| Formula | System | Functional | Remark | Result |
|---|---|---|---|---|
| gas-phase ligand exchange Ti(N(CH3)2)2Cl2 + SiH2Cl2 → Ti(N(CH3)2)Cl3 + SiH2ClN(CH3)2 | - | PW6B95-D3(BJ)//ωB97X-D3(BJ) | not checked against measurements | reaction enthalpy ΔHr (298 K) -28.7 kJ mol⁻¹ |
| the gas-phase abstraction Ru(EtCp)2 + F → Ru(cyclo[C(CH2CH2)CHCHCHCH])(EtCp) + HF | - | ωB97M-V//ωB97X-D3(BJ) | this method missed its lab check on transition metals' reaction enthalpies | reaction enthalpy ΔHr (298 K) -139.3 kJ mol⁻¹; Gibbs free energy of the products relative to the reactants at 100 °C and 1 bar -149.3 kJ mol⁻¹; Gibbs free energy of the products relative to the reactants at 200 °C and 1 bar -152.6 kJ mol⁻¹; Gibbs free energy of the products relative to the reactants at 300 °C and 1 bar -156.0 kJ mol⁻¹; Gibbs free energy of the products relative to the reactants at 400 °C and 1 bar -159.6 kJ mol⁻¹ |
| ligand redistribution CuI(g) + Al(C2H5)3(g) → Cu(C2H5)(g) + Al(C2H5)2I(g) | - | PW6B95-D3(BJ)//ωB97X-D3(BJ) | not checked against measurements | reaction enthalpy ΔHr (298 K) 17.7 kJ mol⁻¹ |
| the gas-phase protolysis Ti(CH3O)F3 + CH3OH → Ti(CH3O)2F2 + HF | - | ωB97M-V//ωB97X-D3(BJ) | this method missed its lab check on transition metals' reaction enthalpies | reaction enthalpy ΔHr (298 K) 32.2 kJ mol⁻¹; Gibbs free energy of the products relative to the reactants at 100 °C and 1 bar 34.2 kJ mol⁻¹; Gibbs free energy of the products relative to the reactants at 200 °C and 1 bar 35.5 kJ mol⁻¹; Gibbs free energy of the products relative to the reactants at 300 °C and 1 bar 36.8 kJ mol⁻¹; Gibbs free energy of the products relative to the reactants at 400 °C and 1 bar 38.2 kJ mol⁻¹ |
| gas-phase protolytic ligand exchange between VCl4 and (CH3)2NNH2 forming V(CH3N(CH3)NH)Cl3 and HCl | - | ωB97M-V//ωB97X-D3(BJ) | this method missed its lab check on transition metals' reaction enthalpies | reaction enthalpy ΔHr (298 K) -48.3 kJ mol⁻¹; Gibbs free energy of the products relative to the reactants at 100 °C and 1 bar -39.4 kJ mol⁻¹; Gibbs free energy of the products relative to the reactants at 200 °C and 1 bar -37.1 kJ mol⁻¹; Gibbs free energy of the products relative to the reactants at 300 °C and 1 bar -35.1 kJ mol⁻¹; Gibbs free energy of the products relative to the reactants at 400 °C and 1 bar -33.2 kJ mol⁻¹ |
| bimolecular oxidative-addition reaction between Mo(CH2CHCHCH2)2(g) and SiH4(g) producing MoH(CH2CHCHCH2)2(SiH3)(g) | - | PW6B95-D3(BJ)//ωB97X-D3(BJ) | the same calculation in ωB97M-V missed its lab check on transition metals' reaction enthalpies; the bond is only partly broken in the product | reaction enthalpy ΔHr (298 K) -150.3 kJ mol⁻¹ |
| the gas-phase ligand exchange WH3(O)Cl + BH3 → WH4(O) + BH2Cl | - | r²SCAN-D4//ωB97X-D3(BJ) | not checked against measurements | reaction enthalpy ΔHr (298 K) 98.7 kJ mol⁻¹ |
| gas-phase silylation Ir(hfac)(CO)2 + SiH4 → Ir(SiH3)(CO)2 + Hhfac | Hhfac: hexafluoroacetylacetone (enol), hfac: hexafluoroacetylacetonate | ωB97M-V//ωB97X-D3(BJ) | not checked against measurements | reaction enthalpy ΔHr (298 K) 137.0 kJ mol⁻¹; Gibbs free energy of the products relative to the reactants at 100 °C and 1 bar 112.3 kJ mol⁻¹; Gibbs free energy of the products relative to the reactants at 200 °C and 1 bar 105.4 kJ mol⁻¹; Gibbs free energy of the products relative to the reactants at 300 °C and 1 bar 98.5 kJ mol⁻¹; Gibbs free energy of the products relative to the reactants at 400 °C and 1 bar 91.6 kJ mol⁻¹ |
| ligand redistribution Mo(CH3)2Cl2(g) + Al(CH3)3(g) → Mo(CH3)3Cl(g) + Al(CH3)2Cl(g) | - | PW6B95-D3(BJ)//ωB97X-D3(BJ) | not checked against measurements | reaction enthalpy ΔHr (298 K) -24.9 kJ mol⁻¹ |
| gas-phase ligand exchange Al(CH3)2Cl + Si(CH3)3(N(CH3)2) → Al(N(CH3)2)(CH3)2 + SiCl(CH3)3 | - | PBE0-D3(BJ)//ωB97X-D3(BJ) | not checked against measurements | reaction enthalpy ΔHr (298 K) 17.1 kJ mol⁻¹ |
| the gas-phase abstraction Ta(CH3O)5 + H → Ta(CH3O)4(HCHO) + H2 | - | PW6B95-D3(BJ)//ωB97X-D3(BJ) | the same calculation in ωB97M-V missed its lab check on transition metals' reaction enthalpies | reaction enthalpy ΔHr (298 K) -46.5 kJ mol⁻¹ |
| reaction of ReF6 with SiHCl3 to form Re(SiCl3)F5 and HF in the gas phase | - | r²SCAN-D4//ωB97X-D3(BJ) | not checked against measurements; strong spin-orbit coupling is left out | reaction enthalpy ΔHr (298 K) 84.9 kJ mol⁻¹ |
| vapor-phase conversion of CuI and N2O to CuOI and N2 via oxygen transfer | - | PW6B95-D3(BJ)//ωB97X-D3(BJ) | the same calculation in ωB97M-V missed its lab check on transition metals' reaction enthalpies | reaction enthalpy ΔHr (298 K) -0.2 kJ mol⁻¹ |
| bimolecular oxidative-addition reaction between Rh(CH2CHCH2)(CO)2(g) and H2S(g) producing RhH(CH2CHCH2)(SH)(CO)2(g) | - | ωB97M-V//ωB97X-D3(BJ) | this method missed its lab check on transition metals' reaction enthalpies; a species has a lower, rearranged form; the path may end in a higher isomer of the product | reaction enthalpy ΔHr (298 K) 11.4 kJ mol⁻¹; Gibbs free energy of the products relative to the reactants at 100 °C and 1 bar 69.1 kJ mol⁻¹; Gibbs free energy of the products relative to the reactants at 200 °C and 1 bar 84.5 kJ mol⁻¹; Gibbs free energy of the products relative to the reactants at 300 °C and 1 bar 99.9 kJ mol⁻¹; Gibbs free energy of the products relative to the reactants at 400 °C and 1 bar 115.0 kJ mol⁻¹ |
| the gas-phase ligand exchange MoHF5 + SiH4 → MoH2F4 + SiH3F | - | ωB97M-V//ωB97X-D3(BJ) | not checked against measurements; a species has a lower, rearranged form | reaction enthalpy ΔHr (298 K) -77.6 kJ mol⁻¹; Gibbs free energy of the products relative to the reactants at 100 °C and 1 bar -84.3 kJ mol⁻¹; Gibbs free energy of the products relative to the reactants at 200 °C and 1 bar -86.2 kJ mol⁻¹; Gibbs free energy of the products relative to the reactants at 300 °C and 1 bar -88.0 kJ mol⁻¹; Gibbs free energy of the products relative to the reactants at 400 °C and 1 bar -89.9 kJ mol⁻¹ |
| the gas-phase ligand exchange HfH2F2 + SiH4 → HfH3F + SiH3F | - | r²SCAN-D4//ωB97X-D3(BJ) | not checked against measurements | reaction enthalpy ΔHr (298 K) 126.0 kJ mol⁻¹ |
| ligand redistribution Hf(CH3)2Cl2(g) + Al(CH3)3(g) → Hf(CH3)3Cl(g) + Al(CH3)2Cl(g) | - | PW6B95-D3(BJ)//ωB97X-D3(BJ) | not checked against measurements | reaction enthalpy ΔHr (298 K) 36.1 kJ mol⁻¹ |
| the gas-phase protolysis WO2Cl2 + CH3C(O)OH → WO2(CH3C(O)O)Cl + HCl | - | CCSD(T)//ωB97X-D3(BJ) | the same calculation in ωB97M-V missed its lab check on transition metals' reaction enthalpies | reaction enthalpy ΔHr (298 K) -8.3 kJ mol⁻¹ |
| the gas-phase ligand exchange SiH2(OCH3)2 + AlH3 → SiH3OCH3 + AlH2(CH3O) | - | r²SCAN-D4//ωB97X-D3(BJ) | not checked against measurements | reaction enthalpy ΔHr (298 K) -27.3 kJ mol⁻¹ |
| gas-phase reaction Hf(CH3O)(MeCp)2(CH3) + Si(O)(OSiH3)2 → Hf(OSi(OCH3)(OSiH3)2)(MeCp)2(CH3) | second reactant: a molecular model of a silanone, which is an Si=O; surface modeled: silica | PBE0-D3(BJ)//ωB97X-D3(BJ) | not checked against measurements | reaction enthalpy ΔHr (298 K) -348.9 kJ mol⁻¹ |
| reaction of PtCl2(CO)2 with Si2Cl6 to form Pt(SiCl3)Cl(CO)2 and SiCl4 in the gas phase | - | PBE0-D3(BJ)//ωB97X-D3(BJ) | not checked against measurements | reaction enthalpy ΔHr (298 K) -113.1 kJ mol⁻¹ |
| reaction of Sn(CH3)I3 with HI to form SnI4 and CH4 in the gas phase | - | PBE0-D3(BJ)//ωB97X-D3(BJ) | - | reaction enthalpy ΔHr (298 K) -105.1 kJ mol⁻¹ |
| ligand redistribution RuHF4(g) + AlH3(g) → RuH2F3(g) + AlH2F(g) | - | PW6B95-D3(BJ)//ωB97X-D3(BJ) | not checked against measurements; a species has a lower, rearranged form; a species is a high-lying doublet, not what would really form | reaction enthalpy ΔHr (298 K) -96.0 kJ mol⁻¹ |
| reaction of BBr2OCH3 with CH3OH to form BBr(OCH3)2 and HBr in the gas phase | - | CCSD(T)//ωB97X-D3(BJ) | - | reaction enthalpy ΔHr (298 K) -65.2 kJ mol⁻¹ |
| reaction of Co(CH2CHCH2)(CO)3 with Si2Cl6 to form Co(SiCl3)(CO)3 and SiCl3CH2CHCH2 in the gas phase | - | ωB97M-V//ωB97X-D3(BJ) | not checked against measurements; an atom bridges the metal and another atom in the product | reaction enthalpy ΔHr (298 K) -11.1 kJ mol⁻¹; Gibbs free energy of the products relative to the reactants at 100 °C and 1 bar -21.9 kJ mol⁻¹; Gibbs free energy of the products relative to the reactants at 200 °C and 1 bar -24.9 kJ mol⁻¹; Gibbs free energy of the products relative to the reactants at 300 °C and 1 bar -27.8 kJ mol⁻¹; Gibbs free energy of the products relative to the reactants at 400 °C and 1 bar -30.7 kJ mol⁻¹ |
| gas-phase oxidative addition Cu(acac) + N2H4 → Cu(acac)(NH2)2 | acac: acetylacetonate | ωB97M-V//ωB97X-D3(BJ) | this method missed its lab check on transition metals' reaction enthalpies | reaction enthalpy ΔHr (298 K) -23.6 kJ mol⁻¹; Gibbs free energy of the products relative to the reactants at 100 °C and 1 bar 40.1 kJ mol⁻¹; Gibbs free energy of the products relative to the reactants at 200 °C and 1 bar 57.0 kJ mol⁻¹; Gibbs free energy of the products relative to the reactants at 300 °C and 1 bar 73.6 kJ mol⁻¹; Gibbs free energy of the products relative to the reactants at 400 °C and 1 bar 89.9 kJ mol⁻¹ |
| gas-phase protolytic ligand exchange between HfI4 and CH3CH(CH3)OH forming Hf(CH3CH(CH3)O)I3 and HI | - | PBE0-D3(BJ)//ωB97X-D3(BJ) | the same calculation in ωB97M-V missed its lab check on transition metals' reaction enthalpies | reaction enthalpy ΔHr (298 K) -23.9 kJ mol⁻¹ |
| gas-phase protolytic ligand exchange between VCl4 and (CH3)3CNH2 forming V((CH3)3CNH)Cl3 and HCl | - | ωB97M-V//ωB97X-D3(BJ) | this method missed its lab check on transition metals' reaction enthalpies | reaction enthalpy ΔHr (298 K) -6.2 kJ mol⁻¹; Gibbs free energy of the products relative to the reactants at 100 °C and 1 bar -2.0 kJ mol⁻¹; Gibbs free energy of the products relative to the reactants at 200 °C and 1 bar -0.4 kJ mol⁻¹; Gibbs free energy of the products relative to the reactants at 300 °C and 1 bar 1.1 kJ mol⁻¹; Gibbs free energy of the products relative to the reactants at 400 °C and 1 bar 2.6 kJ mol⁻¹ |
| reaction of IrF6 with CH3SH to form Ir(CH3S)F5 and HF in the gas phase | - | PBE0-D3(BJ)//ωB97X-D3(BJ) | the same calculation in ωB97M-V missed its lab check on transition metals' reaction enthalpies; spin-contaminated; a ground state's spin is unsure; strong spin-orbit coupling is left out | reaction enthalpy ΔHr (298 K) -114.0 kJ mol⁻¹ |
| reaction of Hf(OH)3I with H2O to form Hf(OH)4 and HI in the gas phase | - | CCSD(T)//ωB97X-D3(BJ) | the same calculation in ωB97M-V missed its lab check on transition metals' reaction enthalpies | reaction enthalpy ΔHr (298 K) 27.9 kJ mol⁻¹ |
| reaction of WO(OH)F3 with H2O to form WO(OH)2F2 and HF in the gas phase | - | r²SCAN-D4//ωB97X-D3(BJ) | the same calculation in ωB97M-V missed its lab check on transition metals' reaction enthalpies | reaction enthalpy ΔHr (298 K) 28.8 kJ mol⁻¹ |
| reaction of Sc(NH2)2Br with NH3 to form Sc(NH2)3 and HBr in the gas phase | - | ωB97M-V//ωB97X-D3(BJ) | this method missed its lab check on transition metals' reaction enthalpies | reaction enthalpy ΔHr (298 K) 124.3 kJ mol⁻¹; Gibbs free energy of the products relative to the reactants at 100 °C and 1 bar 126.7 kJ mol⁻¹; Gibbs free energy of the products relative to the reactants at 200 °C and 1 bar 126.7 kJ mol⁻¹; Gibbs free energy of the products relative to the reactants at 300 °C and 1 bar 126.5 kJ mol⁻¹; Gibbs free energy of the products relative to the reactants at 400 °C and 1 bar 126.0 kJ mol⁻¹ |